First-principles data

We ran DFT (r2SCAN) on NiPd₂Zn₉ (P-1, no. 2) and found that its orbital-resolved DOS at EF for Ni 3d (eV⁻¹ per Ni atom) is 0.54, its orbital-resolved DOS at EF for Pd 4d (eV⁻¹ per Pd atom) is 0.16 and its orbital-resolved DOS at EF for Zn 3d (eV⁻¹ per Zn atom) is 0.006.
We ran DFT (r2SCAN) on CaZrCu₄Al₂ (P-6m2, no. 187) and found that its orbital-resolved DOS at EF for Ca 3d (eV⁻¹ per Ca atom) is 0.50, its orbital-resolved DOS at EF for Zr 4d (eV⁻¹ per Zr atom) is 1.03, its orbital-resolved DOS at EF for Cu 3d (eV⁻¹ per Cu atom) is 0.092 and its orbital-resolved DOS at EF for Al 3p (eV⁻¹ per Al atom) is 0.43.
We ran DFT (r2SCAN) on La₂Co₅Ga₄ (Fmmm, no. 69) and found that its orbital-resolved DOS at EF for La 5d (eV⁻¹ per La atom) is 0.35, its orbital-resolved DOS at EF for La 4f (eV⁻¹ per La atom) is 0.050, its orbital-resolved DOS at EF for Co 3d (eV⁻¹ per Co atom) is 0.32, its orbital-resolved DOS at EF for Ga 4s (eV⁻¹ per Ga atom) is 0.027 and its orbital-resolved DOS at EF for Ga 4p (eV⁻¹ per Ga atom) is 0.22.
When YCo₄Si₆ (I-42m, no. 121) is calculated with DFT (r2SCAN), the orbital-resolved DOS at EF for Y 4d (eV⁻¹ per Y atom) is 0.29, the orbital-resolved DOS at EF for Co 3d (eV⁻¹ per Co atom) is 0.68 and the orbital-resolved DOS at EF for Si 3p (eV⁻¹ per Si atom) is 0.24.
We ran DFT (r2SCAN) on BaRhSn (P2₁3, no. 198) and found that its orbital-resolved DOS at EF for Ba 5d (eV⁻¹ per Ba atom) is 0.55, its orbital-resolved DOS at EF for Rh 4d (eV⁻¹ per Rh atom) is 0.70, its orbital-resolved DOS at EF for Sn 5s (eV⁻¹ per Sn atom) is 0.065 and its orbital-resolved DOS at EF for Sn 5p (eV⁻¹ per Sn atom) is 0.83.
We ran DFT (r2SCAN) on RhZnGe (I4/mmm, no. 139) and found that its orbital-resolved DOS at EF for Rh 4d (eV⁻¹ per Rh atom) is 0.62, its orbital-resolved DOS at EF for Zn 3d (eV⁻¹ per Zn atom) is 0.008, its orbital-resolved DOS at EF for Ge 4s (eV⁻¹ per Ge atom) is 0.091 and its orbital-resolved DOS at EF for Ge 4p (eV⁻¹ per Ge atom) is 0.18.
When Mg₆Ni₂Ga (Immm, no. 71) is calculated with DFT (r2SCAN), the orbital-resolved DOS at EF for Ni 3d (eV⁻¹ per Ni atom) is 0.54, the orbital-resolved DOS at EF for Ga 4s (eV⁻¹ per Ga atom) is 0.055 and the orbital-resolved DOS at EF for Ga 4p (eV⁻¹ per Ga atom) is 0.54.
When ordered Hf₁.₅Zr₀.₅Au (P4mm, no. 99) is calculated with DFT (r2SCAN), the orbital-resolved DOS at EF for Hf 5d (eV⁻¹ per Hf atom) is 0.27, the orbital-resolved DOS at EF for Zr 4d (eV⁻¹ per Zr atom) is 0.32 and the orbital-resolved DOS at EF for Au 5d (eV⁻¹ per Au atom) is 0.045.